crystal	space group	case	method	remark	result
Ti4Ni2O	Fd-3m	dilute Bi solute	r2SCAN meta-GGA	it replaces Ni	heat of solution at saturation 1.21 eV; change of volume 12.7 Å³ per solute atom
β-V₃S	-	dilute solid solution of copper	r2SCAN meta-GGA	it replaces S	heat of solution at saturation 0.22 eV; change of volume 3.4 Å³ per solute atom
WMo	Fd-3m, no. 227	dilute solid solution of iron	r2SCAN meta-GGA	it replaces Mo	heat of solution at saturation 0.67 eV; change of volume -2.8 Å³ per solute atom; solute moment 2.9 μB
Sr3Ir4Ga4	I-43m	dilute In solute	r2SCAN meta-GGA	it replaces Ga	heat of solution at saturation 0.44 eV; change of volume 9.3 Å³ per solute atom
stannite Cu₂HgSnTe₄	-	dilute solid solution of silicon	r²SCAN+rVV10	it replaces Sn	heat of solution at saturation 0.10 eV; change of volume -17.8 Å³ per solute atom
pyrite-type SiP₂	-	dilute solid solution of antimony	r2SCAN meta-GGA	it replaces Si	heat of solution at saturation 1.11 eV; change of volume 13.9 Å³ per solute atom
CrGe	P2₁3, no. 198	dilute solid solution of selenium	r2SCAN meta-GGA	it replaces Ge	heat of solution at saturation 1.40 eV; change of volume 6.6 Å³ per solute atom
NbS	P-6m2, no. 187	dilute solid solution of nickel	r2SCAN meta-GGA	it replaces S	heat of solution at saturation -0.30 eV; change of volume -1.0 Å³ per solute atom
Ba2IrO4	I4/mmm	dilute Si solute	r2SCAN meta-GGA	it replaces Ir	heat of solution at saturation 2.02 eV; change of volume 8.0 Å³ per solute atom
Co₂₃B₆	Fm-3m, no. 225	dilute solid solution of aluminum	r2SCAN meta-GGA	it replaces Co	heat of solution at saturation -0.08 eV; change of volume 0.9 Å³ per solute atom
La₂Ni₂In	Pbam, no. 55	dilute solid solution of hafnium	r2SCAN meta-GGA	it replaces La	heat of solution at saturation 1.11 eV; change of volume -15.0 Å³ per solute atom
Sc2Te	Pnma	dilute W solute	r2SCAN meta-GGA	it replaces Te	heat of solution at saturation 0.78 eV; change of volume 2.4 Å³ per solute atom
La3Ni13B2	P6/mmm	dilute Al solute	r2SCAN meta-GGA	it replaces Ni	heat of solution at saturation 0.09 eV; change of volume 3.5 Å³ per solute atom
ZrFe₄P₂	P4₂/mnm, no. 136	dilute solid solution of copper	r2SCAN meta-GGA	it replaces Fe	heat of solution at saturation 0.39 eV; change of volume 0.0 Å³ per solute atom
Hf₅Te₄	I4/m, no. 87	dilute solid solution of gallium	r2SCAN meta-GGA	it replaces Te	heat of solution at saturation 1.39 eV; change of volume -2.5 Å³ per solute atom
NbVP	Pnma, no. 62	dilute solid solution of gallium	r2SCAN meta-GGA	it replaces P	heat of solution at saturation -0.21 eV; change of volume 4.2 Å³ per solute atom
NbPd2	Immm	dilute Ca solute	r2SCAN meta-GGA	it replaces Nb	heat of solution at saturation 1.64 eV; change of volume 6.7 Å³ per solute atom
ScMnGe	P-62m, no. 189	dilute substitutional boron on the germanium site (BGe)	r2SCAN meta-GGA	-	heat of solution at saturation 0.57 eV; change of volume -11.8 Å³ per solute atom
Sr₂Cu₂O₅	Pbam, no. 55	dilute solid solution of zirconium	r2SCAN meta-GGA	it replaces Sr	heat of solution at saturation 0.41 eV; change of volume -4.5 Å³ per solute atom
alpha-WB	I41/amd	dilute Si solute	r2SCAN meta-GGA	it replaces B	heat of solution at saturation 2.10 eV; change of volume 7.5 Å³ per solute atom
L12 FePt3	Pm-3m	dilute Cu solute	r2SCAN meta-GGA	it replaces Fe	heat of solution at saturation 0.06 eV; change of volume -1.1 Å³ per solute atom
Ni2Si	Pnma	dilute Co solute	r2SCAN meta-GGA	it replaces Ni	heat of solution at saturation -0.04 eV; change of volume -0.6 Å³ per solute atom
Hf₃Al₃C₅	P6₃/mmc, no. 194	dilute solid solution of cobalt	r2SCAN meta-GGA	it replaces Al	heat of solution at saturation 1.88 eV; change of volume -1.3 Å³ per solute atom; solute moment 1.8 μB
IrO2	P42/mnm	dilute Ga solute	r2SCAN meta-GGA	it replaces Ir	heat of solution at saturation 0.27 eV; change of volume -2.1 Å³ per solute atom